Within r2SCAN+U, MnVO3 [Cc] is found to have a formation energy of -2.28 eV per atom.
Within DFT (PBE), Na2LiPt3 [R-3m] is found to have a formation energy of -0.41 eV per atom.
Cs2AuScBr6 [I4/mmm] (no spin) was studied in r2SCAN+rVV10, where its formation energy equals -1.61 eV per atom.
Ba5Bi3 [P6_3/mcm] (without spin polarization) was studied in r2SCAN meta-GGA, where its formation energy equals -1.12 eV per atom.
Mn2SbF7 [Cm] was studied in r2SCAN+rVV10, where its formation energy equals -2.69 eV per atom.
Within DFT (PBE), Hf2IrGe [Cmc2_1] is found to have a formation energy of -0.81 eV per atom.
Within r2SCAN+U, FeThI5Br [P1] is found to have a formation energy of -1.11 eV per atom.
Within r2SCAN meta-GGA, AgPt3O6 [Cmmm] is found to have a formation energy of -0.58 eV per atom.
CuVO4 [C2/c] was studied in r2SCAN meta-GGA, where its formation energy equals -1.60 eV per atom.
PaO2I [P-3m1] was studied in r2SCAN+rVV10, where its formation energy equals -3.11 eV per atom.
K2CuO2 [Cmmm] was studied in r2SCAN+rVV10, where its formation energy equals -1.17 eV per atom.
Within r2SCAN meta-GGA, LiCaPb2 [Fm-3m] is found to have a formation energy of -0.45 eV per atom.
Rb3Cr4O12 [R3] was studied in r2SCAN+U, where its formation energy equals -1.94 eV per atom.
YAu8In [P4/m] was studied in DFT (PBE), where its formation energy equals -0.33 eV per atom.
Within r2SCAN+rVV10, (NO2)BiF6 [Cmmm] is found to have a formation energy of -1.49 eV per atom.
FeNbBr6 [P-31m] was studied in PBE+U, where its formation energy equals -0.83 eV per atom.
CsRbCuSb [Ama2] was studied in r2SCAN+rVV10, where its formation energy equals -0.39 eV per atom.
Within r2SCAN meta-GGA, CaZnAl [P-6m2] is found to have a formation energy of -0.31 eV per atom.
As measured, CaHfO3 (Pnma) has a formation enthalpy of -433 kcal/mol (298 K). CaHfO3 [Cmcm] was studied in r2SCANh, where its formation energy equals -3.60 eV per atom.
Within r2SCAN meta-GGA, Hf2CrFeGe2 [P21/m] is found to have a formation energy of -0.53 eV per atom.
TlLaSe2 [R-3m] was studied in HSE06 hybrid DFT, where its formation energy equals -1.59 eV per atom.
MnRh4Ga3 [Im-3m] was studied in DFT (PBE), where its formation energy equals -0.60 eV per atom.
KPt2ScS6 [C2/m] was studied in r2SCAN meta-GGA, where its formation energy equals -1.05 eV per atom.
Cd3Se3I4 [Pm] was studied in HSE06 hybrid DFT, where its formation energy equals -0.56 eV per atom.